MnVP4O14 (P1)
functional: r2SCAN+U and HSE06
remark: signs depend on the cell's orientation
piezoelectric strain coefficient (d11): -0.9 pC/N
piezoelectric strain coefficient (d12): 3.6 pC/N
piezoelectric strain coefficient (d13): -1.8 pC/N
piezoelectric strain coefficient (d14): -1.2 pC/N
piezoelectric strain coefficient (d15): 3.2 pC/N
piezoelectric strain coefficient (d16): 5.4 pC/N

BaSr3Zr4O12 (Pm)
functional: r2SCAN
remark: signs depend on the cell's orientation
piezoelectric strain coefficient (d11): -1.5 pC/N
piezoelectric strain coefficient (d12): 1.1 pC/N
piezoelectric strain coefficient (d13): 0.0 pC/N
piezoelectric strain coefficient (d15): -0.6 pC/N
piezoelectric strain coefficient (d24): 0.4 pC/N
piezoelectric strain coefficient (d26): -0.1 pC/N

AsP5 (Cm)
functional: r2SCAN+rVV10 and r2SCAN
remark: signs depend on the cell's orientation
piezoelectric strain coefficient (d11): 2.8 pC/N
piezoelectric strain coefficient (d12): -0.7 pC/N
piezoelectric strain coefficient (d13): 0.6 pC/N
piezoelectric strain coefficient (d15): -1.8 pC/N
piezoelectric strain coefficient (d24): 0.3 pC/N
piezoelectric strain coefficient (d26): 2.5 pC/N

BaMnS2O8 (P321)
functional: r2SCAN+U and HSE06
remark: signs depend on the cell's orientation
piezoelectric strain coefficient (d11): -2.1 pC/N
piezoelectric strain coefficient (d14): -2.1 pC/N